Computed values

Compound & Symmetry & Case & Theory & Remark & Result \\
\hline
Mo6 Ta1 W1 & Pm, monoclinic & biaxial ε$_∥$ = -1%, (001) plane & EAM (force field) & - & energy relative to the unstrained cell 4.477 meV/atom; mean in-plane stress, positive in tension -4.545 GPa \\
zinc-blende CdTe & - & -1.5% [111] uniaxial strain & PET-MAD-S 1.6 (machine-learned potential) & - & energy relative to the unstrained cell 1.026 meV/atom; uniaxial stress, positive in tension -0.638 GPa \\
O9 Pb3 Ti2 Zr1 & Pmm2, orthorhombic & biaxial ε$_∥$ = -3%, (010) plane & PET-OMat-S+D3(BJ) (machine-learned potential) & - & energy relative to the unstrained cell 14.31 meV/atom; mean in-plane stress, positive in tension -6.143 GPa \\
Ag1 Cu1 & P4/mmm, tetragonal & uniaxially strained by +3% along [001], zero transverse strain & DFT (PBEsol) & doubtful: the k-mesh, or the interpolation on it, may be too coarse & energy relative to the unstrained cell 3.972 meV/atom; uniaxial stress, positive in tension 4.536 GPa \\
O8 Si3 Ti1 & P-4m2, tetragonal & +1% [001] uniaxial strain & DFT (PBEsol) & - & energy relative to the unstrained cell 0.366 meV/atom; uniaxial stress, positive in tension 0.668 GPa \\
ordered Zr$_{0.5}$Ti$_{0.5}$MoSi$_2$ & Pmm2, orthorhombic & -2% [001] uniaxial strain & DFT (PBE) & doubtful & energy relative to the unstrained cell 2.789 meV/atom \\
Au1 Co1 Sn2 & P3m1, trigonal & biaxial ε$_∥$ = +1%, (0001) plane & DFT (PBEsol) & - & energy relative to the unstrained cell 1.513 meV/atom; mean in-plane stress, positive in tension 1.518 GPa \\
CuZn5O6 & P3m1 & +1.5% shear strain between [11-20] and [0001] & SevenNet-0 (machine-learned potential) & - & energy relative to the unstrained cell 0.256 meV/atom; shear stress 0.446 GPa \\
ordered Sn$_{1.5}$Ge$_{1.5}$N$_4$ & P-6, hexagonal & biaxial ε$_∥$ = -2%, (0001) plane & SevenNet-l3i5 (machine-learned potential) & - & energy relative to the unstrained cell 8.702 meV/atom; mean in-plane stress, positive in tension -4.619 GPa \\
high quartz (SiO$_2$) & - & uniaxially strained by +1.5% along [1-100], zero transverse strain & BKS (force field) & - & energy relative to the unstrained cell 2.299 meV/atom; uniaxial stress, positive in tension 3.554 GPa \\
O1 Pb6 Te5 & C2/m, monoclinic & biaxial ε$_∥$ = -2.4%, (001) plane & DFT (PBE) & - & energy relative to the unstrained cell 5.718 meV/atom; mean in-plane stress, positive in tension -1.241 GPa \\
ordered GaTe$_{0.5}$Se$_{0.5}$ & P-6m2, hexagonal & -2% [1-100] uniaxial strain & PBE+D3(BJ) & - & energy relative to the unstrained cell 2.528 meV/atom; uniaxial stress, positive in tension -1.501 GPa \\
ordered Pb$_3$Hg$_{0.5}$Zn$_{0.5}$Se$_4$ & P2/m, monoclinic & biaxial ε$_∥$ = +2.4%, (001) plane & MACE-MPA-0 (machine-learned potential) & - & energy relative to the unstrained cell 4.171 meV/atom; mean in-plane stress, positive in tension 0.910 GPa \\
Ge1 O8 Ti3 & Pm, monoclinic & -1% [010] uniaxial strain & DFT (PBEsol) & - & energy relative to the unstrained cell 0.664 meV/atom; uniaxial stress, positive in tension -0.973 GPa \\
tetragonal HfO$_2$ & - & biaxial ε$_∥$ = -1.2%, (100) plane & PET-MAD-S 1.6 (machine-learned potential) & - & energy relative to the unstrained cell 3.047 meV/atom; mean in-plane stress, positive in tension -3.859 GPa \\
Fe1 Ni2 Pt1 & Pmmm, orthorhombic & biaxial ε$_∥$ = -2.4%, (001) plane & EAM (force field) & - & energy relative to the unstrained cell 13.16 meV/atom; mean in-plane stress, positive in tension -7.611 GPa \\